Calculated properties

harmonic transition-state theory on optB88-vdW//rev-vdW-DF2 predicts that the reaction CH3C(O)CHC(CH2)O* + O* → CH2C(O)CHC(CH2)O* + OH* on Ru(10-11) (remark: the same calculation in rev-vdW-DF2 missed its lab check on barriers) has a log10 of the forward rate constant in site⁻¹ s⁻¹ at 200 °C and unit coverages of 2.1, a log10 of the forward rate constant in site⁻¹ s⁻¹ at 300 °C and unit coverages of 3.9, a log10 of the forward rate constant in site⁻¹ s⁻¹ at 400 °C and unit coverages of 5.3 and a log10 of the reverse rate coefficient in s⁻¹ per surface site at 300 °C, for unit coverages of the reacting species of 5.2.